First-principles data

BaPtTeO6 in P312 by GGA-PBEsol => volume 15.3 A^3/atom
Ta3Rh5 in Cmmm, -1.2% biaxial strain in the (010) plane by r²SCAN => volume 15.1 A^3/atom